{"formula": "an isolated pair of neutral Na and P atoms", "case": "lowest electronic state found", "xc": "scalar-relativistic r2SCAN", "highest occupied orbital energy (0.1 Å apart) [eV]": -2.67, "highest occupied orbital energy (0.125 Å apart) [eV]": -1.83, "highest occupied orbital energy (0.15 Å apart) [eV]": -1.52, "highest occupied orbital energy (0.2 Å apart) [eV]": -3.89, "highest occupied orbital energy (0.25 Å apart) [eV]": -4.25, "highest occupied orbital energy (0.3 Å apart) [eV]": -4.52}